Calculated properties

Calculations on Cs2AgVS4 (Fddd) with LAK yield a formation energy of -1.19 eV/atom.